Relaxed structures from a DFT study of an adatom of Pt on free-standing monolayer 1T-ZrSe2

They can include metastable forms and reference structures, such as a clean host or a free molecule. Learned potentials proposed many of the starting structures, and made any amorphous part.

A slab (PtSe72Zr36, charge +2), relaxed in r2SCAN+rVV10:
109
Lattice="22.7573 0 0 -11.3786 19.7084 0 0 0 19" pbc="T T F"
Se 5.689 1.098 7.714
Se 9.483 1.096 7.697
Se 13.289 1.095 7.702
Se 17.081 1.094 7.72
Se 3.784 4.37 7.727
Se 7.585 4.384 7.698
Se 11.389 4.388 7.693
Se 15.189 4.382 7.703
Se 18.989 4.366 7.733
Se -1.884 7.662 7.71
Se 1.895 7.662 7.709
Se 5.692 7.675 7.703
Se 9.487 7.679 7.703
Se 13.283 7.681 7.703
Se 17.078 7.672 7.705
Se -3.79 10.963 7.709
Se 0.006 10.953 7.701
Se 3.801 10.963 7.711
Se 7.598 10.979 7.734
Se 11.381 10.963 7.721
Se 15.17 10.979 7.733
Se -1.9 14.236 7.708
Se 1.912 14.236 7.71
Se -3.808 17.519 7.726
Se 0.009 17.519 7.701
Se 3.824 17.517 7.732
Se 1.856 1.065 7.811
Se 20.909 1.066 7.811
Se 0.006 4.361 7.752
Se 5.714 14.249 7.757
Se -5.705 14.252 7.751
Se 9.491 14.299 7.816
Se 13.272 14.293 7.811
Se -7.633 17.502 7.81
Se 7.645 17.497 7.815
Se 11.386 17.525 7.821
Zr 3.847 0.033 9.268
Zr 7.615 0.001 9.288
Zr 11.389 0.008 9.26
Zr 15.162 0.001 9.296
Zr 18.932 0.028 9.276
Zr -1.895 3.299 9.333
Zr 1.907 3.299 9.33
Zr 5.704 3.312 9.289
Zr 9.49 3.291 9.259
Zr 13.276 3.292 9.265
Zr 17.066 3.308 9.294
Zr -3.782 6.582 9.271
Zr 0.008 6.577 9.29
Zr 3.796 6.581 9.268
Zr 7.596 6.577 9.262
Zr 11.383 6.569 9.266
Zr 15.177 6.575 9.265
Zr 9.477 9.848 9.299
Zr 13.292 9.844 9.295
Zr -5.675 9.861 9.27
Zr -1.888 9.862 9.269
Zr 1.901 9.863 9.269
Zr 5.687 9.857 9.272
Zr -7.574 13.137 9.333
Zr -3.784 13.145 9.288
Zr 0.009 13.142 9.268
Zr 3.801 13.146 9.293
Zr 7.587 13.132 9.337
Zr 11.386 13.1 9.276
Zr -5.673 16.428 9.329
Zr -1.887 16.424 9.266
Zr 1.896 16.423 9.27
Zr 5.683 16.431 9.336
Zr 0.006 0 9.439
Zr -9.481 16.432 9.438
Zr 9.488 16.429 9.453
Se 7.607 2.204 10.837
Se 11.385 2.196 10.827
Se 15.169 2.203 10.843
Se 5.698 5.49 10.842
Se 9.489 5.479 10.828
Se 13.282 5.48 10.83
Se 17.073 5.491 10.845
Se -3.783 8.767 10.84
Se 0.006 8.772 10.843
Se 3.796 8.766 10.84
Se 7.581 8.753 10.845
Se 11.387 8.753 10.844
Se 15.187 8.758 10.845
Se -1.884 12.046 10.842
Se 1.893 12.044 10.843
Se 0.006 15.332 10.838
Se -1.88 18.616 10.84
Se 1.888 18.616 10.843
Se 0.015 2.226 10.932
Se 3.828 2.213 10.87
Se 18.949 2.207 10.877
Se -1.894 5.499 10.867
Se 1.912 5.501 10.865
Se -5.669 12.036 10.866
Se 5.681 12.034 10.87
Se 9.486 12.015 10.877
Se 13.281 12.025 10.877
Se -7.55 15.327 10.932
Se -3.764 15.332 10.864
Se 3.778 15.33 10.869
Se 7.57 15.322 10.941
Se -5.653 18.636 10.869
Se 5.665 18.635 10.876
Se 11.386 15.119 11.073
Se -9.275 18.735 11.085
Se 9.303 18.728 11.072
Pt 11.399 17.532 11.307

A slab (PtSe72Zr36, charge +2, net moment 2 μB), relaxed in r2SCAN+rVV10:
109
Lattice="22.7573 0 0 -11.3786 19.7084 0 0 0 19" pbc="T T F"
Se 5.695 1.097 7.721
Se 9.479 1.094 7.721
Se 13.278 1.095 7.717
Se 17.066 1.099 7.714
Se 3.784 4.367 7.736
Se 7.584 4.378 7.72
Se 11.38 4.381 7.718
Se 15.176 4.38 7.719
Se 18.978 4.369 7.736
Se -1.889 7.662 7.725
Se 1.891 7.66 7.722
Se 5.69 7.665 7.715
Se 9.485 7.668 7.718
Se 13.277 7.67 7.72
Se 17.071 7.668 7.721
Se 11.382 10.946 7.717
Se -3.793 10.959 7.728
Se 0 10.95 7.72
Se 3.794 10.957 7.719
Se 7.594 10.966 7.732
Se 15.168 10.968 7.741
Se -1.904 14.232 7.727
Se 1.903 14.232 7.721
Se 5.706 14.243 7.746
Se -3.809 17.516 7.741
Se -0.001 17.518 7.718
Se 3.81 17.517 7.731
Se 1.857 1.066 7.798
Se 20.908 1.068 7.795
Se 0.002 4.364 7.753
Se -5.703 14.244 7.759
Se 9.489 14.287 7.793
Se 13.276 14.287 7.8
Se -7.629 17.496 7.801
Se 7.636 17.497 7.792
Se 11.383 17.52 7.799
Zr 18.917 0.029 9.248
Zr 3.843 0.029 9.258
Zr 11.38 0.003 9.282
Zr -1.899 3.297 9.326
Zr 1.903 3.298 9.327
Zr 5.699 3.307 9.305
Zr 9.488 3.288 9.291
Zr 13.272 3.289 9.289
Zr 17.062 3.307 9.302
Zr -3.787 6.579 9.283
Zr 0.002 6.573 9.301
Zr 3.79 6.579 9.28
Zr 7.588 6.57 9.28
Zr 11.38 6.566 9.29
Zr 15.172 6.57 9.284
Zr 9.469 9.838 9.301
Zr 13.291 9.838 9.306
Zr -5.678 9.855 9.287
Zr -1.892 9.857 9.29
Zr 1.896 9.857 9.284
Zr 5.682 9.855 9.276
Zr -7.577 13.129 9.333
Zr -3.79 13.139 9.307
Zr 0.001 13.137 9.287
Zr 3.792 13.139 9.295
Zr 7.579 13.131 9.321
Zr 11.379 13.084 9.253
Zr -5.674 16.423 9.334
Zr -1.889 16.417 9.285
Zr 1.893 16.417 9.278
Zr 5.679 16.424 9.32
Zr -3.769 19.706 9.308
Zr 3.771 19.706 9.299
Zr 0.002 0.001 9.415
Zr -9.48 16.425 9.418
Zr 9.485 16.425 9.412
Se 0.001 2.209 10.923
Se 3.814 2.199 10.871
Se 7.593 2.196 10.858
Se 11.381 2.189 10.852
Se 15.168 2.193 10.853
Se 18.946 2.195 10.866
Se -1.9 5.487 10.873
Se 1.904 5.489 10.872
Se 5.69 5.486 10.857
Se 9.481 5.478 10.852
Se 13.278 5.476 10.852
Se 17.07 5.483 10.858
Se -3.79 8.76 10.856
Se 0.004 8.765 10.859
Se 3.795 8.762 10.85
Se 7.578 8.757 10.854
Se 11.378 8.754 10.855
Se 15.18 8.755 10.86
Se -5.68 12.034 10.878
Se -1.888 12.043 10.862
Se 1.896 12.043 10.856
Se 5.683 12.035 10.867
Se 9.487 12.025 10.866
Se 13.269 12.025 10.871
Se -7.57 15.321 10.928
Se -3.777 15.329 10.878
Se 0.004 15.329 10.853
Se 3.783 15.328 10.867
Se 7.57 15.32 10.917
Se -5.672 18.63 10.874
Se -1.885 18.61 10.86
Se 1.892 18.609 10.855
Se 5.676 18.628 10.863
Se 11.377 15.113 11.059
Se -9.294 18.724 11.062
Se 9.295 18.722 11.057
Pt 11.38 17.52 11.287

A slab (PtSe72Zr36, charge +2), relaxed in r2SCAN+rVV10:
109
Lattice="22.7573 0 0 -11.3786 19.7084 0 0 0 19" pbc="T T F"
Se 5.676 1.086 7.719
Se 9.469 1.085 7.701
Se 13.274 1.085 7.699
Se 17.069 1.087 7.717
Se -0.006 4.356 7.749
Se 3.768 4.361 7.725
Se 7.57 4.374 7.694
Se 11.37 4.378 7.686
Se 15.172 4.374 7.693
Se 18.975 4.362 7.723
Se -1.894 7.66 7.708
Se 1.882 7.66 7.708
Se 5.677 7.668 7.698
Se 9.473 7.673 7.692
Se 13.27 7.673 7.693
Se 17.067 7.669 7.697
Se -3.8 10.961 7.714
Se -0.007 10.952 7.708
Se 3.786 10.96 7.713
Se 7.583 10.974 7.728
Se 11.373 10.959 7.714
Se 15.161 10.976 7.73
Se -1.912 14.231 7.72
Se 1.897 14.23 7.718
Se -3.823 17.509 7.738
Se -0.009 17.51 7.709
Se 3.807 17.51 7.733
Se 1.845 1.058 7.812
Se 20.901 1.056 7.813
Se -5.714 14.246 7.763
Se 5.701 14.245 7.756
Se 9.483 14.291 7.814
Se 13.265 14.293 7.818
Se -7.644 17.491 7.82
Se 7.633 17.494 7.817
Se 11.372 17.517 7.826
Zr 3.825 0.023 9.277
Zr 11.371 0.002 9.264
Zr 18.915 0.024 9.275
Zr 1.894 3.293 9.329
Zr 5.689 3.302 9.287
Zr 9.48 3.286 9.259
Zr 13.266 3.285 9.256
Zr 17.054 3.303 9.285
Zr 20.849 3.292 9.327
Zr -3.797 6.574 9.262
Zr -0.008 6.57 9.287
Zr 3.782 6.575 9.265
Zr 7.58 6.568 9.253
Zr 11.373 6.564 9.255
Zr 15.162 6.569 9.252
Zr 9.463 9.838 9.286
Zr 13.281 9.84 9.288
Zr -5.688 9.852 9.268
Zr -1.902 9.856 9.273
Zr 1.887 9.855 9.273
Zr 5.674 9.854 9.268
Zr -3.801 13.139 9.3
Zr -0.008 13.136 9.281
Zr 3.784 13.139 9.297
Zr 7.574 13.129 9.333
Zr 11.371 13.091 9.273
Zr 15.169 13.127 9.338
Zr -5.685 16.425 9.344
Zr -1.897 16.417 9.28
Zr 1.887 16.417 9.277
Zr 5.674 16.423 9.335
Zr -3.782 19.704 9.296
Zr 3.767 19.704 9.293
Zr 9.48 16.424 9.448
Zr 11.372 19.702 9.446
Zr 13.267 16.423 9.454
Se 7.589 2.2 10.838
Se 11.372 2.193 10.826
Se 15.152 2.2 10.836
Se 5.686 5.486 10.837
Se 9.475 5.475 10.821
Se 13.267 5.475 10.82
Se 17.057 5.486 10.835
Se 7.572 8.748 10.837
Se 11.371 8.744 10.834
Se 15.173 8.746 10.837
Se -3.799 8.757 10.837
Se -0.007 8.763 10.845
Se 3.785 8.757 10.838
Se -0.006 15.327 10.849
Se -1.89 18.614 10.848
Se 1.879 18.613 10.846
Se -0.009 2.222 10.932
Se 3.812 2.207 10.873
Se 18.93 2.209 10.87
Se -1.912 5.494 10.861
Se 1.897 5.493 10.863
Se -5.684 12.024 10.872
Se -1.897 12.036 10.851
Se 1.884 12.037 10.85
Se 5.67 12.025 10.868
Se 9.476 12.01 10.873
Se 13.268 12.006 10.874
Se -7.571 15.313 10.944
Se -3.78 15.324 10.877
Se 3.766 15.325 10.872
Se 7.552 15.313 10.937
Se -5.666 18.632 10.88
Se 5.654 18.63 10.875
Se 11.37 15.105 11.079
Se -9.302 18.726 11.076
Se 9.284 18.727 11.083
Pt 11.368 17.515 11.314

A slab (PtSe72Zr36, charge +2), relaxed in r2SCAN+rVV10:
109
Lattice="22.7573 0 0 -11.3786 19.7084 0 0 0 19" pbc="T T F"
Se 2.104 1.215 7.513
Se 5.792 1.149 7.741
Se 3.893 4.443 7.735
Se 20.722 1.075 7.762
Se -0.022 4.374 7.764
Se -1.939 7.653 7.825
Se 1.915 7.671 7.789
Se 5.74 7.68 7.848
Se -0.015 10.941 7.809
Se 3.811 10.943 7.834
Se -5.723 14.207 7.829
Se -1.914 14.23 7.811
Se 1.891 14.234 7.824
Se 11.29 17.413 7.76
Se -7.605 17.508 7.771
Se -3.78 17.536 7.796
Se 0.002 17.541 7.84
Se 9.521 1.13 7.855
Se 13.279 1.129 7.908
Se 7.669 4.426 7.852
Se 11.424 4.405 7.937
Se 18.897 4.369 7.884
Se 9.528 7.689 7.933
Se 17.046 7.653 7.92
Se -3.829 10.932 7.854
Se 7.616 10.931 7.899
Se 15.149 10.939 7.921
Se 5.692 14.227 7.86
Se 13.231 14.182 7.884
Se 3.788 17.53 7.867
Se 7.602 17.534 7.947
Se 17.068 1.084 7.963
Se 15.185 4.375 7.968
Se 13.29 7.674 7.962
Se 11.382 10.963 7.964
Se 9.472 14.233 7.952
Zr 0.14 0.084 8.742
Zr 3.909 0.057 9.224
Zr 2 3.363 9.215
Zr 20.832 3.317 9.328
Zr 0.008 6.593 9.321
Zr -5.667 16.421 9.326
Zr 13.286 16.383 9.329
Zr 7.637 0.01 9.381
Zr 11.384 0 9.443
Zr 5.752 3.324 9.357
Zr 3.826 6.612 9.372
Zr -1.896 9.861 9.388
Zr 1.89 9.861 9.364
Zr 5.691 9.86 9.434
Zr -3.788 13.139 9.391
Zr -0.008 13.136 9.373
Zr 3.769 13.126 9.397
Zr -1.893 16.416 9.37
Zr 1.876 16.411 9.4
Zr 5.642 16.393 9.429
Zr 9.506 3.302 9.466
Zr 13.27 3.296 9.536
Zr -3.795 6.584 9.456
Zr 7.612 6.584 9.46
Zr 11.389 6.576 9.526
Zr 15.171 6.572 9.533
Zr 9.487 9.846 9.529
Zr 13.278 9.85 9.532
Zr -5.687 9.856 9.475
Zr -7.576 13.131 9.458
Zr 7.557 13.109 9.452
Zr 9.436 16.369 9.513
Zr 3.753 19.7 9.463
Zr 7.521 19.692 9.53
Zr 17.042 3.293 9.556
Zr 11.374 13.109 9.553
Se 0.117 2.166 10.809
Se 3.803 2.201 10.831
Se -9.461 18.728 10.812
Se -1.833 5.432 10.937
Se 1.904 5.43 10.871
Se 0.006 8.732 10.929
Se 1.871 12.029 10.949
Se -3.816 15.35 10.933
Se -7.596 15.406 10.94
Se -5.729 18.645 10.878
Se 7.571 2.186 10.964
Se 11.365 2.167 11.045
Se 19.053 2.19 11.015
Se 5.677 5.469 10.96
Se 3.766 8.747 10.961
Se -3.758 8.76 11.007
Se 7.557 8.761 11.039
Se -1.9 12.043 10.952
Se 5.646 12.034 11.001
Se -5.673 12.076 11.008
Se -0.026 15.315 10.952
Se 3.755 15.306 10.984
Se 7.517 15.275 11.032
Se 11.414 15.409 11.012
Se -1.921 18.598 10.968
Se 1.869 18.581 11.009
Se 5.62 18.578 11.042
Se 15.171 2.159 11.08
Se 9.474 5.473 11.051
Se 13.285 5.477 11.098
Se 17.109 5.484 11.077
Se 11.384 8.768 11.095
Se 15.199 8.777 11.078
Se 9.451 12.058 11.073
Se 13.3 12.076 11.076
Pt 10.957 19.479 11.197
Se 8.972 18.299 11.487

A slab (PtSe72Zr36), relaxed in r2SCAN+rVV10:
109
Lattice="22.7573 0 0 -11.3786 19.7084 0 0 0 19" pbc="T T F"
Se 5.666 1.082 7.725
Se 9.47 1.082 7.676
Se 13.286 1.082 7.675
Se 17.092 1.082 7.721
Se 3.761 4.367 7.741
Se 7.568 4.377 7.676
Se 11.378 4.381 7.655
Se 15.189 4.377 7.675
Se 18.998 4.367 7.739
Se -1.884 7.664 7.734
Se 1.885 7.664 7.735
Se 5.67 7.676 7.703
Se 9.476 7.682 7.675
Se 13.281 7.683 7.675
Se 17.088 7.677 7.702
Se -3.788 10.961 7.735
Se 0 10.95 7.732
Se 3.789 10.961 7.734
Se 7.581 10.985 7.74
Se 11.379 10.978 7.724
Se 15.177 10.987 7.741
Se -1.904 14.226 7.736
Se 1.904 14.226 7.734
Se -3.821 17.497 7.742
Se -0.001 17.497 7.704
Se 3.821 17.498 7.739
Se 20.918 1.061 7.848
Se 0.001 4.36 7.785
Se -5.707 14.246 7.787
Se 5.708 14.245 7.784
Se 9.485 14.3 7.849
Se 7.644 17.488 7.848
Se 1.842 1.062 7.85
Se 13.274 14.3 7.851
Se -7.642 17.489 7.851
Se 11.381 17.52 7.876
Zr 11.378 0.002 9.234
Zr 9.483 3.286 9.221
Zr 13.275 3.286 9.221
Zr 7.587 6.57 9.233
Zr 11.379 6.569 9.221
Zr 15.171 6.57 9.233
Zr 3.811 0.011 9.309
Zr 18.946 0.012 9.304
Zr 5.691 3.295 9.278
Zr 17.068 3.295 9.275
Zr -3.791 6.573 9.283
Zr 0.001 6.567 9.316
Zr 3.791 6.573 9.285
Zr -5.686 9.855 9.285
Zr -1.895 9.856 9.299
Zr 1.895 9.856 9.298
Zr 5.686 9.854 9.284
Zr 9.476 9.85 9.276
Zr 13.282 9.85 9.276
Zr -3.796 13.142 9.317
Zr 0 13.138 9.299
Zr 3.796 13.142 9.314
Zr 11.378 13.121 9.307
Zr -1.895 16.422 9.286
Zr 1.895 16.422 9.284
Zr -3.785 19.705 9.277
Zr 3.784 19.706 9.275
Zr 1.904 3.285 9.361
Zr 20.856 3.285 9.36
Zr 7.589 13.133 9.361
Zr 15.167 13.134 9.364
Zr -5.687 16.429 9.364
Zr 5.686 16.43 9.359
Zr 9.493 16.431 9.513
Zr 13.262 16.432 9.515
Zr 11.378 19.695 9.515
Se 7.609 2.204 10.818
Se 11.379 2.198 10.789
Se 15.15 2.204 10.816
Se 5.71 5.486 10.828
Se 9.489 5.472 10.789
Se 13.27 5.472 10.789
Se 17.049 5.486 10.827
Se 7.587 8.737 10.827
Se 11.379 8.735 10.817
Se 15.171 8.737 10.828
Se -1.877 18.627 10.829
Se 1.878 18.627 10.827
Se 3.84 2.223 10.885
Se 18.917 2.221 10.882
Se -1.909 5.501 10.885
Se 1.91 5.502 10.886
Se -3.796 8.757 10.854
Se 0 8.768 10.868
Se 3.797 8.759 10.855
Se -5.673 12.02 10.887
Se -1.889 12.041 10.869
Se 1.891 12.041 10.868
Se 5.674 12.021 10.885
Se 9.478 11.988 10.884
Se 13.279 11.988 10.885
Se -3.763 15.327 10.888
Se 0.001 15.334 10.855
Se 3.765 15.328 10.885
Se -5.638 18.64 10.886
Se 5.639 18.64 10.882
Se 0 2.239 10.971
Se -7.545 15.306 10.973
Se 7.544 15.306 10.97
Se 11.379 15.093 11.101
Se -9.278 18.732 11.102
Se 9.277 18.733 11.099
Pt 11.378 17.519 11.345

A slab (PtSe72Zr36), relaxed in r2SCAN+rVV10:
109
Lattice="22.7573 0 0 -11.3786 19.7084 0 0 0 19" pbc="T T F"
Se 9.473 1.099 7.636
Se 13.264 1.098 7.588
Se 17.031 1.102 7.58
Se 20.758 1.128 7.585
Se 11.348 4.391 7.619
Se 15.148 4.394 7.583
Se 18.953 4.389 7.593
Se -1.886 7.664 7.608
Se 1.916 7.652 7.649
Se 13.252 7.688 7.623
Se 17.06 7.676 7.596
Se 0.019 10.936 7.623
Se -3.793 10.958 7.619
Se -1.893 14.217 7.624
Se 1.926 14.209 7.63
Se 0.002 17.506 7.609
Se 3.82 17.493 7.629
Se 3.78 4.332 7.72
Se 0.026 4.356 7.669
Se 7.548 4.368 7.683
Se 5.68 7.658 7.677
Se 9.458 7.681 7.662
Se 3.812 10.949 7.665
Se 7.589 10.974 7.707
Se 11.365 10.978 7.698
Se 15.158 10.971 7.658
Se 5.728 14.227 7.7
Se -5.706 14.253 7.688
Se -3.82 17.507 7.678
Se 1.956 1.011 7.821
Se 5.678 1.063 7.768
Se 9.5 14.309 7.826
Se 11.408 17.439 7.795
Se 7.674 17.473 7.758
Se 13.27 14.345 7.85
Se -7.676 17.52 7.889
Zr 18.837 0.018 9.141
Zr 22.625 0.114 9.066
Zr 9.487 3.292 9.213
Zr 13.263 3.297 9.158
Zr 17.035 3.321 9.158
Zr 20.805 3.342 9.205
Zr -0.003 6.569 9.184
Zr 3.796 6.575 9.236
Zr 7.588 6.578 9.232
Zr 11.37 6.581 9.194
Zr 15.153 6.588 9.154
Zr 18.94 6.607 9.153
Zr -5.703 9.881 9.183
Zr -1.89 9.854 9.177
Zr 1.902 9.853 9.213
Zr 5.701 9.87 9.248
Zr 13.271 9.865 9.227
Zr -3.792 13.119 9.21
Zr 0.008 13.133 9.182
Zr 3.81 13.132 9.24
Zr -1.878 16.405 9.177
Zr 1.912 16.405 9.165
Zr 5.713 16.41 9.244
Zr -3.751 19.699 9.248
Zr -0.007 19.703 9.166
Zr 3.738 19.702 9.16
Zr 1.89 3.294 9.322
Zr 5.701 3.298 9.307
Zr 9.481 9.87 9.258
Zr 7.624 13.167 9.314
Zr 11.388 13.154 9.288
Zr 15.141 13.158 9.272
Zr -5.661 16.383 9.293
Zr -7.482 19.688 9.42
Zr 9.577 16.513 9.523
Zr -9.484 16.522 9.638
Se 11.395 2.182 10.741
Se 15.152 2.198 10.716
Se 18.904 2.221 10.728
Se -1.922 5.495 10.75
Se 13.281 5.47 10.733
Se 17.054 5.487 10.721
Se -3.787 8.748 10.736
Se 0.015 15.317 10.745
Se 1.896 18.608 10.735
Se -0.082 2.178 10.774
Se 7.629 2.188 10.815
Se 1.865 5.498 10.813
Se 5.69 5.493 10.826
Se 9.495 5.473 10.778
Se 7.58 8.746 10.811
Se 11.388 8.738 10.788
Se 15.185 8.74 10.752
Se -0.011 8.757 10.756
Se 3.778 8.751 10.795
Se -5.644 12 10.786
Se -1.878 12.03 10.754
Se 1.887 12.038 10.774
Se 5.665 12.026 10.828
Se 13.298 11.997 10.838
Se -3.73 15.299 10.797
Se 3.769 15.337 10.783
Se -1.834 18.588 10.768
Se 5.639 18.651 10.759
Se 3.793 2.231 10.894
Se 9.477 12.007 10.861
Se -7.458 15.22 10.927
Se 7.524 15.319 10.892
Se -5.536 18.581 10.889
Se 11.361 15.186 11.041
Se 9.162 18.668 11.025
Pt 11.563 18.309 11.093
Se -8.837 18.399 11.42

A slab (PtSe72Zr36), relaxed in r2SCAN+rVV10:
109
Lattice="22.7573 0 0 -11.3786 19.7084 0 0 0 19" pbc="T T F"
Se 5.701 1.099 7.585
Se 9.496 1.095 7.586
Se 1.975 1.166 7.581
Se 3.816 4.407 7.571
Se 7.609 4.394 7.571
Se 11.412 4.389 7.611
Se 1.86 7.655 7.621
Se 5.697 7.676 7.578
Se 9.507 7.689 7.608
Se -0.035 10.938 7.623
Se 3.782 10.957 7.603
Se 7.594 10.96 7.631
Se -5.711 14.225 7.644
Se -1.917 14.225 7.617
Se 1.882 14.241 7.621
Se -3.799 17.509 7.601
Se 0.009 17.514 7.613
Se 13.302 1.094 7.651
Se 15.204 4.378 7.688
Se -1.922 7.635 7.692
Se 13.301 7.681 7.651
Se 17.089 7.651 7.697
Se -3.802 10.935 7.657
Se 11.386 10.993 7.678
Se 15.17 10.964 7.67
Se 5.694 14.265 7.678
Se 13.239 14.273 7.72
Se -7.622 17.507 7.666
Se 3.821 17.523 7.688
Se 17.169 1.042 7.849
Se 20.777 1.106 7.795
Se -0.085 4.325 7.753
Se 19.023 4.325 7.82
Se 9.46 14.264 7.772
Se 11.275 17.511 7.827
Se 7.634 17.597 7.894
Zr 7.629 0.003 9.144
Zr 0.163 0.063 9.069
Zr 5.735 3.297 9.149
Zr 9.505 3.292 9.141
Zr 1.973 3.387 9.136
Zr 3.814 6.62 9.149
Zr 7.603 6.575 9.145
Zr 3.87 0.021 9.2
Zr 11.407 0 9.175
Zr 13.284 3.284 9.216
Zr -0.023 6.557 9.235
Zr 11.392 6.573 9.182
Zr 15.186 6.565 9.247
Zr -5.682 9.839 9.239
Zr -1.911 9.843 9.233
Zr 9.486 9.848 9.206
Zr 1.873 9.852 9.158
Zr 5.687 9.863 9.159
Zr 13.281 9.85 9.223
Zr -7.583 13.137 9.232
Zr -3.796 13.136 9.207
Zr -0.009 13.136 9.177
Zr 3.768 13.135 9.175
Zr 7.556 13.108 9.248
Zr -5.688 16.428 9.18
Zr -1.899 16.42 9.171
Zr 1.88 16.434 9.207
Zr 15.202 0.019 9.269
Zr 17.072 3.27 9.279
Zr 18.969 6.524 9.307
Zr 11.385 13.125 9.308
Zr -9.472 16.43 9.323
Zr 5.641 16.421 9.296
Zr 9.413 16.345 9.429
Zr 20.888 3.16 9.521
Zr 7.672 19.663 9.644
Se 3.852 2.229 10.722
Se 7.604 2.198 10.71
Se 11.354 2.191 10.742
Se 5.707 5.489 10.705
Se 9.476 5.473 10.72
Se 7.571 8.748 10.732
Se 3.789 8.762 10.726
Se 1.878 12.036 10.74
Se -0.023 15.32 10.749
Se -5.658 18.627 10.744
Se -1.91 18.616 10.728
Se 15.117 2.198 10.831
Se 1.955 5.501 10.751
Se 13.252 5.479 10.776
Se 11.371 8.748 10.768
Se -3.797 8.79 10.82
Se 0.019 8.776 10.775
Se 15.163 8.771 10.801
Se 5.636 12.001 10.765
Se 9.459 12.006 10.812
Se 13.292 12.034 10.822
Se -5.689 12.061 10.789
Se -1.897 12.055 10.767
Se -7.548 15.345 10.811
Se -3.789 15.34 10.75
Se 3.734 15.29 10.796
Se 1.834 18.599 10.781
Se -9.449 18.693 10.774
Se -1.873 5.534 10.886
Se 17.036 5.5 10.852
Se 7.479 15.21 10.892
Se 11.417 15.309 10.898
Se 5.529 18.559 10.928
Se 18.845 2.282 11.038
Se 0.209 2.433 11.016
Pt 21.45 0.537 11.098
Se 8.968 18.161 11.429

A slab (PtSe72Zr36, charge +1, net moment 1 μB), relaxed in r2SCAN+rVV10:
109
Lattice="22.7573 0 0 -11.3786 19.7084 0 0 0 19" pbc="T T F"
Se 5.678 1.089 7.715
Se 9.476 1.089 7.684
Se 13.286 1.09 7.689
Se 17.082 1.088 7.718
Se 3.772 4.367 7.728
Se 7.577 4.379 7.684
Se 11.386 4.385 7.676
Se 15.187 4.379 7.692
Se 18.991 4.367 7.737
Se -1.887 7.662 7.723
Se 1.887 7.663 7.719
Se 5.68 7.675 7.698
Se 9.483 7.678 7.688
Se 13.282 7.681 7.692
Se 17.081 7.673 7.708
Se -3.792 10.96 7.724
Se 0 10.951 7.718
Se 3.791 10.961 7.721
Se 7.587 10.981 7.733
Se 11.378 10.967 7.718
Se 15.172 10.98 7.738
Se -1.903 14.227 7.721
Se 1.905 14.229 7.722
Se -3.815 17.508 7.729
Se 0.003 17.507 7.699
Se 3.82 17.506 7.734
Se 1.847 1.06 7.826
Se 20.912 1.064 7.825
Se 0.001 4.36 7.764
Se -5.706 14.246 7.766
Se 5.708 14.246 7.769
Se 9.483 14.299 7.827
Se 13.274 14.294 7.826
Se -7.642 17.495 7.827
Se 7.641 17.487 7.827
Se 11.381 17.52 7.845
Zr 11.383 0.003 9.244
Zr 9.486 3.288 9.239
Zr 13.273 3.287 9.248
Zr 7.59 6.573 9.243
Zr 11.379 6.568 9.248
Zr 3.834 0.024 9.282
Zr 7.606 -0.002 9.281
Zr 18.937 0.019 9.28
Zr -1.899 3.292 9.344
Zr 1.905 3.294 9.338
Zr 5.698 3.305 9.28
Zr 17.065 3.3 9.286
Zr -3.787 6.577 9.28
Zr 0.004 6.572 9.301
Zr 3.793 6.578 9.269
Zr 15.173 6.571 9.253
Zr 9.472 9.848 9.284
Zr 13.285 9.845 9.286
Zr -5.682 9.858 9.281
Zr -1.891 9.858 9.286
Zr 1.898 9.86 9.284
Zr 5.686 9.858 9.274
Zr -7.585 13.135 9.346
Zr -3.791 13.142 9.302
Zr 0.004 13.139 9.285
Zr 3.798 13.143 9.303
Zr 7.588 13.135 9.347
Zr 11.379 13.109 9.281
Zr -5.677 16.426 9.339
Zr -1.889 16.421 9.271
Zr 1.897 16.42 9.275
Zr 5.687 16.43 9.347
Zr 3.781 19.704 9.285
Zr -9.486 16.431 9.472
Zr 9.495 16.432 9.482
Zr -11.375 19.704 9.47
Se 7.607 2.204 10.824
Se 11.38 2.195 10.809
Se 15.16 2.201 10.83
Se 5.702 5.488 10.83
Se 9.486 5.476 10.808
Se 13.276 5.476 10.813
Se 17.061 5.485 10.839
Se 7.582 8.744 10.833
Se 11.381 8.746 10.83
Se 15.176 8.749 10.839
Se -3.791 8.761 10.85
Se 3.797 8.759 10.843
Se 0.001 15.334 10.845
Se -1.879 18.62 10.831
Se 1.88 18.62 10.834
Se 0.009 2.231 10.946
Se 3.832 2.217 10.871
Se 18.935 2.207 10.877
Se -1.901 5.497 10.876
Se 1.911 5.499 10.87
Se 0.003 8.767 10.856
Se -5.673 12.03 10.877
Se -1.889 12.044 10.856
Se 1.891 12.041 10.856
Se 5.676 12.026 10.875
Se 9.483 12.001 10.875
Se 13.274 12.012 10.878
Se -7.547 15.318 10.948
Se -3.766 15.331 10.872
Se 3.77 15.328 10.875
Se -5.647 18.636 10.872
Se 5.652 18.638 10.875
Se 7.557 15.313 10.954
Se 11.376 15.11 11.076
Se -9.271 18.736 11.1
Se 9.29 18.723 11.074
Pt 11.4 17.533 11.324
